Within PBEsol, Zn8S5Se3 (space group P3m1) is found to have a lowest optical phonon at the zone centre (negative if imaginary) of 28.43 cm⁻¹, a mean electronic relative permittivity of 6.552 and a long-wavelength refractive index (mean over directions) of 2.560.

Within PBE+D3(BJ), I$_5$Pb$_2$Rb (space group I4/mcm, tetragonal) is found to have a lowest optical phonon at the zone centre (negative if imaginary) of 24.51 cm⁻¹.

CuAu-ordered AgInSe2 (space group P-4m2) (+1.5% biaxial strain in the (110) plane) was studied in LDA, where its lowest optical phonon at the zone centre (negative if imaginary) equals 33.85 cm⁻¹.

copper indium diselenide (CuInSe$_2$) (space group P3m1, trigonal) (+2% biaxial strain parallel to (0001), zero out-of-plane strain) was studied in PBEsol, where its lowest optical phonon at the zone centre (negative if imaginary) equals 35.80 cm⁻¹.

Ga$_6$MgMn$_6$ (space group P6/mmm, hexagonal) was studied in MACE-MPA-0 (machine-learned potential), where its lowest optical phonon at the zone centre (negative if imaginary) equals 58.23 cm⁻¹.

In$_4$SSe$_3$ (space group P3m1, trigonal) was studied in PBE+D3(BJ), where its lowest optical phonon at the zone centre (negative if imaginary) equals 20.61 cm⁻¹.

Within PBE, AuGa$_2$Sc (space group Fm$\bar{3}$m, cubic) is found to have a lowest optical phonon at the zone centre (negative if imaginary) of 77.60 cm⁻¹.

PbSeSnTe (space group P4/mmm, tetragonal) was studied in PBEsol, where its lowest optical phonon at the zone centre (negative if imaginary) equals -71.42 cm⁻¹.

Within vdW-DF-C09, B$_2$NP (space group P$\bar{6}$m2, hexagonal) is found to have a lowest optical phonon at the zone centre (negative if imaginary) of -299.8 cm⁻¹.

As$_2$Nb$_3$P$_2$Ta (space group Cm, monoclinic) (-2.4% strain along [010], no Poisson relaxation) was studied in PET-OMat-S (machine-learned potential), where its lowest optical phonon at the zone centre (negative if imaginary) equals 121.3 cm⁻¹.

Within r2SCAN, cubic lithium bismuthide (uniaxial strain ε = -0.75% along [111]) is found to have a lowest optical phonon at the zone centre (negative if imaginary) of 155.9 cm⁻¹.

Within SevenNet-0 (machine-learned potential), Co$_2$NiRu$_3$ (space group P$\bar{3}$m1, trigonal) is found to have a lowest optical phonon at the zone centre (negative if imaginary) of 72.84 cm⁻¹.

Within PET-OMat-S (machine-learned potential), Au$_7$Mo (space group Fm$\bar{3}$m, cubic) is found to have a lowest optical phonon at the zone centre (negative if imaginary) of 53.81 cm⁻¹.

magnesium oxide (MgO) (space group Fm$\bar{3}$m, cubic) (uniaxial strain ε = -0.8% along [111]) was studied in LDA, where its lowest optical phonon at the zone centre (negative if imaginary) equals 419.3 cm⁻¹, its mean electronic relative permittivity equals 3.092, its long-wavelength refractive index (mean over directions) equals 1.758 and its birefringence (extraordinary less ordinary index) equals -0.006. As measured, unstrained MgO (Fm-3m) has a refractive index of 1.74 (at 589 nm). As measured, unstrained MgO (NaCl type, Fm-3m) has an electronic permittivity of 2.95 (infrared reflectivity oscillator fit).

GeSi$_2$Sn (space group P$\bar{4}$m2, tetragonal) (under biaxial strain of -2% in the (001) plane) was studied in revPBE, where its lowest optical phonon at the zone centre (negative if imaginary) equals 81.82 cm⁻¹.

Within GFN1-xTB (tight binding), As$_5$Ga$_4$Sb (space group Cm, monoclinic) is found to have a lowest optical phonon at the zone centre (negative if imaginary) of 29.61 cm⁻¹.